| compound | symmetry | case | functional | calculated widest gap in the density of states around EF [eV] | calculated occupied-unoccupied gap [eV] |
|---|---|---|---|---|---|
| Na4BeAlSi4O12Cl | I-4 | Mg substituting for Na, 1 in 8 | DFT-HSE06 | 6.041 | 0.000 |
| MgAl2O4 spinel | Fd-3m | Zn substituting for Mg, 1 in 8 | evGW0@r²SCAN | 8.225 | 8.225 |